Simulation summary

hydroxylated monoclinic HfO2(-111), with 2.3 terminal OH and 2.3 bridging OH per nm², reaction O-GaMe2* + H2O → O-GaMe(OH)* + CH4 (co-reactant's ligand exchange; following O-H* + GaMe3 → O-GaMe2* + CH4; the grafted Ga is bonded to one O and one OH of the surface), 1.31 nm² cell by r2SCAN+rVV10 (remark: charges from the smooth valence density) -> q_Bader(reacting Ga) at the TS 1.60 e, q_Bader(reacting C) at the TS -0.51 e, q_Bader(reacting O) at the TS -1.25 e, q_Bader(reacting H) at the TS 0.41 e